Calculations on Al(CH$_3$CH(CH$_2$)CH$_3$)2F* decomposition to Al(CH$_3$CH(CH$_2$)CH$_3$)F* and CH$_3$CH(CH$_2$)CH$_3$* on the Al-terminated (10$\bar{1}$1) surface of Ni$_2$Al$_3$ with optB88-vdW//rev-vdW-DF2 (remark: this method puts whole depositions too far uphill) yield a reaction energy with each species adsorbed separately of -0.12 eV.
Calculations on gaseous Sb(SiMe3)Cl2 (name: dichloro(trimethylsilyl)antimony) with binary-encounter-Bethe (BEB) theory on G0W0 levels//ωB97X-D3(BJ) (remark: this method missed its lab check) yield a maximum of the total ionization cross section σ$_{ion}$(E) for electron collisions of 25.0 Å².
Calculations on gaseous PtCl2(CO) (name: carbonyldichloroplatinum) with binary-encounter-Bethe (BEB) theory on G0W0 levels//ωB97X-D3(BJ) (remark: not checked against measurements) yield a total electron impact ionisation cross-section at 10 eV of 0.00356 Å², a total electron impact ionisation cross-section at 12 eV of 0.475 Å², a total electron impact ionisation cross-section at 15 eV of 2.45 Å², a total electron impact ionisation cross-section at 20 eV of 5.89 Å², a total electron impact ionisation cross-section at 30 eV of 10.8 Å² and a total electron impact ionisation cross-section at 50 eV of 14.7 Å².
Calculations on In-site W (WIn) in monoclinic indium gallium zinc oxide (InGaZnO$_4$) (space group #10) (Ga and Zn ordered in rows, charge +1, spin 1, on the In site with 6 O at a mean 2.19 Å, about C2h symmetry) with r2SCAN on HSE06 geometries (remark: sensitive to the k-mesh) yield a N↑ − N↓ summed over all Ga atoms of 0.01 electrons, a N↑ − N↓ summed over all In atoms of 0.09 electrons, a N↑ − N↓ summed over all O atoms of 0.40 electrons, a N↑ − N↓ summed over all W atoms of 1.49 electrons and a N↑ − N↓ summed over all Zn atoms of 0.01 electrons.
Calculations on N-doped amorphous In-Zn-O (one N_O, In:Zn = 1:2) (Fermi energy set to the CBM, with respect to ½N$_2$ and ½O$_2$) with HSE06 (relaxed in HSE06) (remark: a learned potential made the glass; not checked against measurements, and a related check on crystals missed) yield a standard deviation of the formation energy over sites, charge state +1 of 0.43 eV.
With HSE06 hybrid DFT, we obtain for a near-interface Si vacancy in SiO$_2$/Si(111) (1.9 Å on the Si side of interface 1, site bonded to 4 Si atoms) (remark: one site in one model; one charge is only metastable; this method missed its lab check) a vertical (Franck–Condon) transition level from charge state +2 to +1, above E$_V$ of Si of 0.11 eV, an E$_{relax}$ after vertical transition (+2 → +1) of 0.23 eV and a ΔQ between the relaxed geometries of charge states +2 and +1 of 9.4 amu^½ Å.
With DFT (PBEsol), we obtain for the band of the rock of CH3 bonded to Si (mixed with the antisymmetric Si-C stretch of CH3 bonded to Si; the 2nd highest in wavenumber of 3 such; one mode per cell) at the reacting site after the step SiMe3Cl → SiMe3* + Cl* on bare TiN(100) (1.2 nm² cell) (remark: not checked against measurements; the product may have lower forms) an absolute IR intensity A per cell (E-field perpendicular to the surface) of 0.0 km/mol.
With r2SCAN-D4/SMD//B3LYP-D4, we obtain for the breaking of the Ge-O bond in a cluster model of GeO$_2$, Ge(OH)$_3$-OGe(OH)$_3$, on reaction with HF$_2$⁻ in the aqueous phase (6 additional explicit H₂O, etchant at 1 mol L⁻¹, associative reaction path) (remark: this method missed its lab check; the change with temperature is unreliable) a log10 of the Eyring rate constant per bond (s⁻¹) at 80 °C and 1 M etchant of 9.7.
Calculations on the band of the symmetric Hf-Cl stretch of Cl bonded to Hf (one mode per cell) at the reacting site after the step HfCl4 → HfCl3* + Cl* on bare monoclinic WO3(001) (1.1 nm² cell) with DFT (PBEsol) (remark: not checked against measurements; the product may have lower forms; less sure, as it couples to atoms that were held; rough, from few k-points) yield an in-plane infrared intensity I$_x$ + I$_y$ per cell of 8.3 km/mol.
With PBEsol ΔSCF on r2SCAN+rVV10 geometries, we obtain for a surface Cl atom (with no bond; accepting an H bond from N; 1.0 Å below the adsorbate-free surface's top heavy atom) beside reacted tBuNH2 (bonded to the surface, from which Cl came loose) on Cl-terminated Si(100)-(2×1) (one Cl per dimer atom) (adsorption density 0.85 nm⁻²) (remark: other products may be lower) a Cl 2p3/2 binding energy (referenced to the vacuum level of the adsorbate-free surface, calibrated to one measured line) of 203.03 eV.
Calculations on an O atom (bonded to 2 In and 2 Zn; 2.89 Å from the defect) at interstitial H (charge +1; as a hydroxyl; nearest metals Zn at 2.4 Å, Zn at 2.4 Å, In at 2.6 Å, Ga at 2.7 Å and In at 2.9 Å) in amorphous In-Ga-Zn oxide (In:Ga:Zn = 5:1:6) with HSE06 on r2SCAN geometries (remark: such values missed their lab check; a learned potential made the glass) yield a C_Q(¹⁷O) of 3.41 MHz.
With rev-vdW-DF2//r2SCAN+rVV10, we obtain for the reaction GaMe3 → GaMe2* + Me* (dissociative adsorption) on SiO$_2$(0001) (α-quartz, bare, siloxane termination) (lateral cell size 1.44 nm²) (remark: r2SCAN+rVV10 missed its lab check on barriers; another bond may react more easily; may be largely strain) an activation energy of the backward reaction of 0.23 eV.